Calculated properties

When tetragonal SrCuO2 is calculated with r2SCAN, the ab-plane electron-phonon resistivity at 300 K is 7.219 micro-ohm cm, the phonon contribution to the c-axis resistivity at 300 K is 849.6 micro-ohm cm, the EPC constant λ is 0.151 and the conduction-electron mean free path at 300 K is 20.36 nm.
We ran PET-OMAD-S (machine-learned potential) on InGa5As6 (indium gallium arsenide) (P31m) and found that its volume per atom is 23.6 A^3/atom.
When ordered Ba0.5Sr0.5TeO3 (R-3) is calculated with PBEsol, the elastic modulus C13 is 31.07 GPa, the elastic modulus C33 is 55.15 GPa, the elastic modulus C44 is 18.32 GPa, the Poisson's ratio (Voigt–Reuss–Hill average) is 0.303, the polycrystalline longitudinal sound velocity is 3.998 km/s and the shear sound speed (polycrystalline) is 2.126 km/s.
We ran rVV10 on Ge2Y2S5 (P-3m1) and found that its harmonic mean of the directional hole effective masses is 0.717 m0, its GH is 21.24 GPa, its isotropic Young's modulus in the Voigt–Reuss–Hill (VRH) scheme is 54.72 GPa, its elastic modulus C11 is 101.5 GPa and its elastic modulus C12 is 28.77 GPa.